First-principles data

- MgRh2Zn3Si2 in P3m1, As_{Si} defect (site 1 of 2), on 1 of 8 sublattice sites: r2SCAN unit-cell edge length a 4.084 Å, length of lattice vector c 8.316 Å, ⟨dNN⟩ (dopant site, 3-fold coordination) 2.394 Å, relative change in volume per atom 0.656 %
- Zr2IrZn in P21/m: MACE-MPA-0 (machine-learned potential) softest optical mode frequency at q = 0 (negative if unstable) 73.77 cm^-1
- Hf4TiN4(001) in I4/m, 9.0 Å thick film: TM (remark: doubtful: it includes the strain energy of another functional's geometry) E_surf 1.89 J/m^2
- ZrNbFe2As2 in Pmn2_1: PET-OMat-S (machine-learned potential) elastic-constant Debye temperature TD 432.4 K
- SrNi4SbAs2 in P4/mmm: vdW-DF-cx density of states within about 0.4 eV of the Fermi energy 0.778 states/eV per atom
- CoPtCu2(110) in P4mm, 5.6 Å thick film: r2SCAN calculated band gap Eg 0.00 eV
- Pd7InSb2As2 in C2/m: r2SCAN heat of formation -0.41 eV atom⁻¹
- HfTa3Nb2N6 in P3m1, neutral V_{Hf} defect, simulation box of 48 atoms: HISS density of states within about 0.4 eV of the Fermi energy 0.166 states/eV per atom
- Mo3Al8 in C2/m, Zn_{Al} defect (site 4 of 4), on 1 of 24 sublattice sites: PET-OMat-S (machine-learned potential) substitution energy E_sub 0.43 eV
- AgFeI4 in I-4, neutral V_{Fe} defect, simulation box of 30 atoms: PBEsol (remark: not the ground state) total magnetic moment per cell 19 μ_B, largest atomic spin magnetic moment 3.448 μ_B
- Ag2SnS2Te(100) in Cmc2_1, 18.4 Å thick film: HISS electron affinity (EA) 4.08 eV
- SnPtTa4Te12 in P-1: vdW-DF-C09 (remark: doubtful: it includes the strain energy of another functional's geometry) mixing energy relative to PtTa2Te6 and SnTa2Te6 in the C2/m structure 7.983 meV/atom